DFT results

Q: What does r²SCAN+D3(BJ)-ATM give for Mg2SiO4 (I-42d)?
A: The static dielectric constant κ is 9.
Experiment gives Mg2SiO4 (forsterite, Pnma) a static permittivity of 6.2 (at 1 MHz).

Task: estimate the r2SCAN result for tetragonal Sr2ZnTe2F2 (P-4m2) ((100)-plane biaxial strain: +2.4%).
Answer: static dielectric constant κ 13

Task: estimate the r2SCAN result for cubic CdSiF6 (Fm-3m).
Answer: static dielectric constant κ 4

Task: estimate the r2SCAN result for Li5HF4 (R-3m) (+2% biaxial strain in the (0001) plane).
Answer: static dielectric constant κ 10

Q: What does r²SCAN+D3(BJ) give for trigonal SrPtTeO6 (P312) ((0001)-plane biaxial strain: -4.5%)?
A: The static dielectric constant κ is 8.

Q: What does PBEsol give for alpha-PbBiVO5?
A: The static dielectric constant κ is 25.

Q: What does r2SCAN give for monoclinic Na2H2S (C2/c)?
A: The static dielectric constant κ is 7.

Task: estimate the r²SCAN+D3(BJ) result for monoclinic BaSrCaB2O6 (Cm).
Answer: static dielectric constant κ 11

Q: What does PBEsol give for monoclinic GaAl2BAs4 (Pm) (remark: doubtful)?
A: The static dielectric constant κ is 13.

Task: estimate the r²SCAN+D3(BJ)-ATM result for rhombohedral CsTlO2 (R-3m) ((0001)-plane biaxial strain: -1.5%).
Answer: static dielectric constant κ 15

Q: What does r2SCAN give for LaSe2 (Immm) (+2.25% biaxial strain in the (010) plane, other dimensions held)?
A: The static dielectric constant κ is 18.

Q: What does r²SCAN+D3(BJ)-ATM give for orthorhombic indium arsenate (InAsO4) (C2221)?
A: The static dielectric constant κ is 8.